PET-OMAD-S (machine-learned potential) run on Pd5PbSb [No. 123] finished: C44 = 56.31 GPa, isotropic Poisson ratio (VRH) = 0.371, longitudinal wave velocity of the polycrystalline aggregate = 4.068 km/s, S-wave velocity of the polycrystalline material = 1.844 km/s, Debye temperature Θ_D from the average sound velocity = 238.6 K
LDA run on VRhCoNi [Pmmm] finished: magnetic moment = 0.13 Bohr magnetons per atom